Computed values

Within DFT-PBEsol, the (001) surface of rock-salt VC (Fm-3m) (10.3 Å film) is found to have a theoretical E_g of 0.0 eV. In the lab, bulk VC (NaCl type, Fm-3m) shows a band gap of 0 eV (a metal, no gap).
A neutral S vacancy (next to 2 Hf and 1 Ti) in HfTi2ZrS8 (P2/m) (24-atom cell) was studied in DFT (LDA) (remark: doubtful: the moment doesn't fit the electron count, so bands are partly filled on this k-mesh), where its total magnetization of the cell equals 0.656 Bohr magnetons and its largest atomic spin magnetic moment equals 0.160 Bohr magnetons.
ZnHgTe2 (P-4m2, tetragonal) was studied in RPBE, where its mean atomic volume equals 35 Å3/atom.
The (0001) surface of hexagonal PrH3O3 (d_slab = 7.5 Å) was studied in MACE-MPA-0 (machine-learned potential), where its surface energy γ equals 0.6 J m-2.
Within revPBE, the (010) surface of Na2MnCl4 (Pbam, orthorhombic) (d_slab = 18.1 Å) is found to have a largest atomic spin magnetic moment of 4.660 Bohr magnetons.
HfNbB4 (Immm) was studied in DFT-r2SCAN, where its theoretical E_g equals 0.0 eV.
Within rSCAN, TiMoS3Se (P3m1, trigonal) (remark: doubtful: the average over energy may be far from the value at the Fermi level itself, and can even change the other way) is found to have a density of electronic states g(E) within roughly 0.4 eV on either side of the Fermi level of 0.167 states/eV per atom.
Within DFT-PBE, a neutral vacant oxygen site (Va(O)) (next to 1 Mg and 2 Si) in MgSiO3 (C2/m, monoclinic) (supercell size: 30 atoms, reference: pure elements) (remark: doubtful: it includes the strain energy of another functional's geometry) is found to have a formation energy E_f of 6.4 eV.
Within DFT-HSE06, GeSi2N4 (P21/m, monoclinic) is found to have a theoretical E_g of 5.1 eV.
Within MACE-MPA-0 (machine-learned potential), a neutral vacant platinum site (Va(Pt)) in PtPdTe2Se2 (Pm, monoclinic) (supercell size: 24 atoms, reference: pure elements) is found to have a formation energy E_f of 1.7 eV.
Within AM05, the (11-20) surface of hexagonal CsMgCl3 (P63/mmc) (7.4 Å film) is found to have an electron affinity of 1.2 eV.
Within DFT-PBE, the (010) surface of CdHgZnTe3 (Imm2, orthorhombic) (d_slab = 9.2 Å) is found to have an electron affinity of 4.1 eV.